Q: What does rev-vdW-DF2 give for the band of the bend of OH bonded to two Zn (mixed with the bend of OH bonded to Ga; the higher in wavenumber of 2 such; one mode per cell) at the reacting site before the step O-SiH2(NEt2)* + H2O → O-SiH2(OH)* + HNEt2 (earlier: SiH2(NEt2)2 binds at O-H and loses NEt2 as HNEt2) on amorphous InGaZnO4 with 6.9 OH per nm² (1.2 nm² cell) (remark: such values missed their lab check in r2SCAN+rVV10; one small patch, and a learned potential made the glass)?
A: The harmonic vibrational wavenumber ν̃ is 911 cm^-1.

Task: estimate the DFT-PBEsol result for the band of the Hf-N stretch of N bonded to two C and Hf (mixed with the rock of CH3 bonded to N; symmetric N-C stretch of CH3 bonded to N; the higher in wavenumber of 2 such; one mode per cell) at the reacting site before the step O-H* + O-Hf(C5H5)(NMe2)2* → (O)2Hf(C5H5)(NMe2)* + HNMe2 (earlier: HfCp(NMe2)3 binds at O-H and loses NMe2 as HNMe2) on amorphous SiO2 with 4.1 OH per nm² (1.5 nm² cell) (remark: such values missed their lab check in r2SCAN+rVV10; one small patch, and a learned potential made the glass).
Answer: harmonic vibrational wavenumber ν̃ 529 cm^-1

Task: estimate the DFT-PBEsol result for the band of the symmetric Hf-O stretch of OH bonded to two Hf (mixed with the bend of OH bonded to two Hf; Hf-O stretch of OH bonded to two Hf; 2 modes per cell) at the reacting site before the step O-H* + O-HfCl3* → (O)2HfCl2* + HCl (earlier: HfCl4 binds at O-H and loses Cl as HCl) on hydroxylated (-111) surface of monoclinic HfO2 with 2.3 terminal OH/nm² and 2.3 bridging OH/nm² (slab model with a cell area of 1.3 nm²) (remark: such values missed their lab check in r2SCAN+rVV10; less sure, as it couples to atoms that were held).
Answer: mean harmonic wavenumber weighted by IR intensity 481 cm^-1

Task: estimate the DFT-PBEsol result for the band of the antisymmetric Ge-H stretch of GeH3 bonded to Si (mixed with the antisymmetric Ge-H stretch of GeH3 bonded to Ge; 2 modes per cell) at the reacting site after the step Ge2H6(g) → GeH3* + GeH3* (at the two atoms of one dimer (bare Si and bare Ge)) on otherwise H-passivated Si(001)-(2×1) surface (slab model with a cell area of 2.4 nm²) (remark: the product may have lower forms).
Answer: mean harmonic wavenumber weighted by IR intensity 2078 cm^-1

Task: estimate the PBEsol at r²SCAN's lattice result for the germanium–hydrogen complex (Ge_{Al}–H_{i}) in wurtzite aluminum nitride (charge 0, Cs symmetry, local vibrational mode: the highest of 3, mainly a stretch of Ge-H).
Answer: ω_harm 1665 cm^-1

Task: estimate the r²SCAN+rVV10 result for the band of the skeletal bend at N bonded to two Al and two C (mixed with the symmetric Al-N stretch of N bonded to two Al and two C; one mode per cell) at the reacting site after the step SiMe3* → SiMe2* + Me* (earlier: SiMe3(NMe2) dissociates at its bond to NMe2) on pristine Al(111) slab (slab model with a cell area of 1.1 nm²) (remark: such values missed their lab check in r2SCAN+rVV10; the product may have lower forms).
Answer: harmonic vibrational wavenumber ν̃ 498 cm^-1 and harmonic wavenumber with deuterium substituted for hydrogen 433 cm^-1

Q: What does DFT-PBEsol give for the band of the torsion of CH3 bonded to three Mo (mixed with the rock of CH3 bonded to three Mo; one mode per cell) at the reacting site after the step AlMe2(OiPr) → AlMe(OiPr)* + Me* on pristine Mo(110) slab (slab model with a cell area of 1.1 nm²) (remark: such values missed their lab check in r2SCAN+rVV10; the product may have lower forms)?
A: The harmonic vibrational wavenumber ν̃ is 456 cm^-1.

Task: estimate the DFT-PBEsol result for the band of the rock of CH3 bonded to Si (the highest in wavenumber of 3 such; 3 modes per cell) at the reacting site after the step O-H* + SiMe3(NMe2) → O-SiMe3* + HNMe2 on hydroxylated bixbyite Y2O3(111), with 3.1 bridging OH per nm² (1.9 nm² cell) (remark: such values missed their lab check in r2SCAN+rVV10; the product may have lower forms).
Answer: mean harmonic wavenumber weighted by IR intensity 816 cm^-1

Q: What does DFT-PBEsol give for the band of the torsion of OH bonded to Zr (mixed with the bend of OH bonded to Hf and Zr; one mode per cell) at the reacting site after the step O-HfCl3* + H2O → O-HfCl2(OH)* + HCl (earlier: HfCl4 binds at O-H and loses Cl as HCl) on hydroxylated (-111) face of monoclinic-phase ZrO2 with bridge-bonded OH at an areal density of 4.5 nm⁻² (slab model with a cell area of 1.3 nm²) (remark: such values missed their lab check in r2SCAN+rVV10; the product may have lower forms)?
A: The harmonic vibrational wavenumber ν̃ is 569 cm^-1.

Task: estimate the hybrid DFT (HSE06) result for P on Se's site next to Ta on W's site in 2H-WSe2 (space group P63/mmc) (2H polytype, at the measured lattice, charge 0, Cs symmetry, local vibrational mode: the 3rd highest of 3, mainly a stretch of Ta-P).
Answer: ω_harm 348 cm^-1

Q: What does DFT-PBEsol give for the band of the antisymmetric C-H stretch of CH3 bonded to C (the highest in wavenumber of 3 such; 2 modes per cell) at the reacting site after the step ZnEt2 → ZnEt* + Et* on pristine Rh(111) slab (slab model with a cell area of 1.0 nm²) (remark: such values missed their lab check in r2SCAN+rVV10; the product may have lower forms)?
A: The mean harmonic wavenumber weighted by IR intensity is 2995 cm^-1.

Q: What does r²SCAN+rVV10 give for the band of the Si-N stretch of NH2 bonded to Si (2 modes per cell) at the reacting site after the step N-H* + Hf(NMe2)4 → N-Hf(NMe2)3* + HNMe2 on a-Si3N4 with NH2 and NH surface densities of 4.3 and 4.3 nm⁻² (slab model with a cell area of 1.2 nm²) (remark: such values missed their lab check in r2SCAN+rVV10; one small patch, and a learned potential made the glass; the product may have lower forms)?
A: The mean harmonic wavenumber weighted by IR intensity is 822 cm^-1 and the harmonic wavenumber with deuterium substituted for hydrogen is 787 cm^-1.

Q: What does PBEsol at r²SCAN's lattice give for the silicon–zinc complex (SiGa–ZnGa) in beta-gallium oxide (space group No. 12) (charge 0, at a 4-fold site of Ga, C1 symmetry, local vibrational mode: the highest of 4, mainly a stretch of O-Si) (remark: its lab check passed, but had no case like this)?
A: The ω_harm is 914 cm^-1.

Task: estimate the DFT (r2SCAN) result for the boron–nitrogen complex (B_{Ga}–N_{i}) in wurtzite gallium nitride (charge +2, Cs symmetry, local vibrational mode: the 8th highest of 11, mostly of atoms other than the defect's N and B, in a phonon gap) (remark: its lab check passed, but had no case like this).
Answer: ω_harm 488 cm^-1 and harmonic wavenumber after ¹⁴N → ¹⁵N isotopic substitution at the defect N atom 487 cm^-1

Task: estimate the PBEsol at r²SCAN's lattice result for the carbon–lanthanum complex (CAl–LaAl) in alpha-alumina (space group No. 167) (charge +1, C1 symmetry, local vibrational mode: the 3rd highest of 3, mostly of atoms other than the defect's C) (remark: its lab check passed, but had no case like this).
Answer: ω_harm 1043 cm^-1

Task: estimate the RPBE result for C on S's site next to F on S's site in 2H-MoS2 (space group P63/mmc) (2H polytype, at the measured lattice, charge 0, C3v symmetry, local vibrational mode: the highest of 2).
Answer: ω_harm 626 cm^-1